[r2SCAN] zircon (ZrSiO₄), temperature: 300: lattice thermal conductivity along c at 300 K by the Boltzmann equation in r2SCAN = 24.14 W/(m K) [experimental value: thermal conductivity = 4.05 W/(m K) (zircon, single crystal, along c, 311 K, natural mineral, high vacuum apparatus)]
[r2SCAN] In₆Cd₄Sb₁₂Te [I-43m, no. 217], temperature: 300: lattice thermal conductivity along c at 300 K by the Boltzmann equation in r2SCAN = 2.83 W/(m K)
[r2SCAN] Zn₂MgO₃ [Imm2, no. 44], temperature: 300: lattice thermal conductivity along c at 300 K by the Boltzmann equation in r2SCAN = 33.18 W/(m K)
[r2SCAN] Nb₄Zr₂Hf₂AgBa₄Rb₃O₂₄ [Cmm2, no. 35], temperature: 300: lattice thermal conductivity along c at 300 K by the Boltzmann equation in r2SCAN = 3.36 W/(m K)
[r2SCAN] CdNaSb [Pnma, no. 62], temperature: 300: lattice thermal conductivity along c at 300 K by the Boltzmann equation in r2SCAN = 1.18 W/(m K)
[r2SCAN] γ-lanthanum metaborate, temperature: 300: lattice thermal conductivity along c at 300 K by the Boltzmann equation in r2SCAN = 9.47 W/(m K)
[r2SCAN] HZO [P2₁, no. 4], temperature: 300: lattice thermal conductivity along c at 300 K by the Boltzmann equation in r2SCAN = 7.89 W/(m K)
[r2SCAN+rVV10] Sn₂CuRh₂Zr₂Li [R3m, no. 160], temperature: 300: lattice thermal conductivity along c at 300 K by the Boltzmann equation in r2SCAN = 1.91 W/(m K)
[r2SCAN] Bi₄Cu₃La₃ [I-43d, no. 220], temperature: 300: lattice thermal conductivity along c at 300 K by the Boltzmann equation in r2SCAN = 2.19 W/(m K)
[r2SCAN] BiNiCoZr₂BaSb₂ [P3m1, no. 156], temperature: 300: lattice thermal conductivity along c at 300 K by the Boltzmann equation in r2SCAN = 3.50 W/(m K)
[r2SCAN+rVV10] Be₂MgS₃ [Cc, no. 9], temperature: 300: lattice thermal conductivity along c at 300 K by the Boltzmann equation in r2SCAN = 23.75 W/(m K)
[r2SCAN] AlSbO4 [Cmmm], temperature: 300: lattice thermal conductivity along c at 300 K by the Boltzmann equation in r2SCAN = 58.41 W/(m K)
[r2SCAN+rVV10] Ga₄Na₃CsSb₁₆ [Pm, no. 6], temperature: 300: lattice thermal conductivity along c at 300 K by the Boltzmann equation in r2SCAN = 0.29 W/(m K)
[r2SCAN] Ba3LaInP4 [P-43n], temperature: 300: lattice thermal conductivity along c at 300 K by the Boltzmann equation in r2SCAN = 0.59 W/(m K)
[r2SCAN] WNb₂Mg₄O₁₂ [R-3, no. 148], temperature: 300: lattice thermal conductivity along c at 300 K by the Boltzmann equation in r2SCAN = 5.71 W/(m K)
[r2SCAN] YTa2NbO6 [Cmcm], temperature: 300: lattice thermal conductivity along c at 300 K by the Boltzmann equation in r2SCAN = 9.36 W/(m K)
[r2SCAN] zirconium titanate [P2/c, no. 13], temperature: 300: lattice thermal conductivity along c at 300 K by the Boltzmann equation in r2SCAN = 7.67 W/(m K)
[r2SCAN+rVV10] HfSeS2 [P21/m], temperature: 300: lattice thermal conductivity along c at 300 K by the Boltzmann equation in r2SCAN = 1.59 W/(m K)
[r2SCAN] Al₂MgGeN₄ [Pmn2₁, no. 31], temperature: 300: lattice thermal conductivity along c at 300 K by the Boltzmann equation in r2SCAN = 93.88 W/(m K)
[r2SCAN] scandium aluminate [P6₃cm, no. 185], temperature: 300: lattice thermal conductivity along c at 300 K by the Boltzmann equation in r2SCAN = 17.99 W/(m K)
[r2SCAN+rVV10] CdIn3SnP5 [C2221], temperature: 300: lattice thermal conductivity along c at 300 K by the Boltzmann equation in r2SCAN = 26.14 W/(m K)
[r2SCAN] Co₂VTiCaSb₃ [P3m1, no. 156], temperature: 300: lattice thermal conductivity along c at 300 K by the Boltzmann equation in r2SCAN = 4.26 W/(m K)
[r2SCAN+rVV10] Bi₂Mg₂Ba [P-3m1, no. 164], temperature: 300: lattice thermal conductivity along c at 300 K by the Boltzmann equation in r2SCAN = 6.76 W/(m K)
[r2SCAN] InCdPS [P3m1, no. 156], temperature: 300: lattice thermal conductivity along c at 300 K by the Boltzmann equation in r2SCAN = 19.22 W/(m K)
[r2SCAN+rVV10] InAuZn₂Te₄ [I-4, no. 82], temperature: 300: lattice thermal conductivity along c at 300 K by the Boltzmann equation in r2SCAN = 0.88 W/(m K)
[r2SCAN] Lu5AlTeO12 [C2], temperature: 300: lattice thermal conductivity along c at 300 K by the Boltzmann equation in r2SCAN = 8.80 W/(m K)
[r2SCAN] RhTaO4 [I41md], temperature: 300: lattice thermal conductivity along c at 300 K by the Boltzmann equation in r2SCAN = 15.50 W/(m K)
[r2SCAN] Sr2AlNbO6 [Fm-3m], temperature: 300: lattice thermal conductivity along c at 300 K by the Boltzmann equation in r2SCAN = 8.83 W/(m K)
[r2SCAN+rVV10] Hg₂AsP₃ [P2₁, no. 4], temperature: 300: lattice thermal conductivity along c at 300 K by the Boltzmann equation in r2SCAN = 1.15 W/(m K)
[r2SCAN+rVV10] Si₂AsP [R3m, no. 160], temperature: 300: lattice thermal conductivity along c at 300 K by the Boltzmann equation in r2SCAN = 3.86 W/(m K)
[r2SCAN] AuScO2 [R-3m], temperature: 300: lattice thermal conductivity along c at 300 K by the Boltzmann equation in r2SCAN = 21.60 W/(m K)
[r2SCAN] GaInTe₅ [I-4, no. 82], temperature: 300: lattice thermal conductivity along c at 300 K by the Boltzmann equation in r2SCAN = 2.75 W/(m K)